| Compound | Space group | Functional | Remark | Excess enthalpy over a mechanical mixture of C2/m Sn2O3 and C2/m Sn2S3 [meV/atom] |
|---|---|---|---|---|
| O3S3Sn4 | Cm | rVV10 | doubtful: the cell and its end members may not have kept one structure | 80.75 |